HSE06 (VASP, unrelaxed) gives substitutional Ga on Si site 1 (3 Ge and 1 Si neighbors) in layer 3 of the a-Ti0.50(Si,Ge)0.50/Si0.5Ge0.5 interface (sample 4) a segregation energy from the bulk of -0.77 eV and a shift of the electron barrier of 0.412 eV.